formula & symmetry & case & functional & d_max from Bi to its first coordination shell [Å] & strain along the (010) plane normal [%] \\
\hline
Ba4SnGeBi4 & Cm & +2.4% biaxial strain in the (010) plane & r2SCAN & 2.989 & -1.746 \\